First-principles data

- SiMe4 adsorbed on fluorinated monoclinic HfO2(001), with 7.6 bridging F per nm², coverage 0.95 per nm², intact: r2SCAN+rVV10 (remark: one of several forms of this termination; the surface is metastable, as it has a lower form) shortest bond from adsorbate C to surface Hf 2.81 Å, largest change in Si-C bond length on adsorption 0.021 Å